DFT results

compound, symmetry, functional, remark, enthalpy of mixing ΔH_mix from the Pmmn end members LiGeNO and LiZrNO [meV atom⁻¹]
Li2ZrGeN2O2, Pmm2, RPA@r2SCAN, doubtful: the cell and its end members may not have kept one structure, 128.3